1. CsTlBi2S4 (P2/m): DFT-r2SCAN calculated density 6.30 g/cm^3, E_hull (compound itself excluded from the hull) 12 meV atom⁻¹, cohesive energy of the solid 3.08 eV per atom